With DFT-LDA, we obtain for bismuth selenide bromide (P6₃mc) a C33 of 31.52 GPa, a C44 of 12.12 GPa and a ν_VRH of 0.279.
Calculations on Nb3Mo3GaGe (R3) (on the lattice of Nb3Mo3SnGe) with DFT (r2SCAN) yield a C33 of 280.5 GPa, a C44 of 102.7 GPa, a ν_VRH of 0.276, a longitudinal sound velocity vl (polycrystalline) of 5.830 km s⁻¹, an aggregate shear-wave velocity VS of 3.241 km s⁻¹ and a Debye temperature from elastic constants of 420.3 K.
Calculations on cadmium germanium nitride (I4̄2d) with DFT (PBEsol) yield a C33 of 191.0 GPa, a C44 of 102.8 GPa, a ν_VRH of 0.311, a longitudinal sound velocity vl (polycrystalline) of 6.160 km s⁻¹, an aggregate shear-wave velocity VS of 3.227 km s⁻¹ and a Debye temperature from elastic constants of 456.6 K.
With DFT (PBEsol), we obtain for Y₄Pd₂ZnGa (R3̄m) a C33 of 132.4 GPa, a C44 of 28.55 GPa, a ν_VRH of 0.336, a longitudinal sound velocity vl (polycrystalline) of 4.304 km s⁻¹, an aggregate shear-wave velocity VS of 2.142 km s⁻¹ and a Debye temperature from elastic constants of 257.6 K.
Calculations on CsK2F3 (P-3m1) with DFT (r2SCAN) yield a C33 of 44.69 GPa, a C44 of 20.97 GPa, a ν_VRH of 0.288, a longitudinal sound velocity vl (polycrystalline) of 3.891 km s⁻¹, an aggregate shear-wave velocity VS of 2.121 km s⁻¹ and a Debye temperature from elastic constants of 253.8 K.
Calculations on Pt4Cd3Al (I4/mmm) with hybrid DFT (HSE06) yield a C33 of 225.8 GPa, a C44 of 67.54 GPa, an aggregate shear-wave velocity VS of 2.002 km s⁻¹ and a Debye temperature from elastic constants of 263.6 K.
With hybrid DFT (HSE06), we obtain for LaSc₂ZnN (P4/mmm) a C33 of 189.8 GPa, a C44 of 50.43 GPa, a ν_VRH of 0.245, a longitudinal sound velocity vl (polycrystalline) of 5.622 km s⁻¹, an aggregate shear-wave velocity VS of 3.265 km s⁻¹ and a Debye temperature from elastic constants of 396.0 K.
Calculations on Hf5Ga4 (P63/mcm) (on the lattice of Hf5Al4) with DFT (PBEsol) yield a C33 of 190.8 GPa, a C44 of 10.02 GPa, a ν_VRH of 0.379, a longitudinal sound velocity vl (polycrystalline) of 3.640 km s⁻¹, an aggregate shear-wave velocity VS of 1.607 km s⁻¹ and a Debye temperature from elastic constants of 203.3 K.